## Li7F (R-3m), wavelength: 633, thickness: 10
r2SCAN+rVV10, from the optical spectrum results
plasma frequency of the conduction electrons: 5.44 eV

## orthorhombic NdOsRhB2 (Fdd2)
PBEsol, Reuss's bound at 300 K results
PBEsol Reuss bulk modulus KR at 300 K: 187 GPa

## KTl2BiCl6 (R-3)
hybrid DFT (HSE06) results
computed band-gap energy: 4.68 eV

## cubic MoMnGe (F-43m)
DFT (r2SCAN) results
transport spin polarisation Pt: -100 %
minimum plasma frequency over all directions: 4.30 eV
free-carrier plasma frequency along the direction where it is highest: 4.30 eV
ρλ product: 16.2 10⁻¹⁶ Ω m²
best-axis ρλ product: 16.2 10⁻¹⁶ Ω m²
resistivity scaling figure of merit ρ0 × λ (worst axis): 16.2 10⁻¹⁶ Ω m²

## Cu2Ga2Se3S (C2)
DD-RSH-CAM with spin-orbit coupling results
computed bandgap difference (lowest direct − fundamental, DD-RSH-CAM): 0.00 eV

## tetragonal GaThN (P4/nmm)
r2SCAN+rVV10 results
ωp,mid/ωp,max (principal values): 1

## Mg3Pd2AgIn3 (P-62m)
DFT (PBE) results
E_f: -0.36 eV atom⁻¹

## orthorhombic Ca(N3)2 (Ccce)
hybrid DFT (HSE06) results
computed band-gap energy: 4.26 eV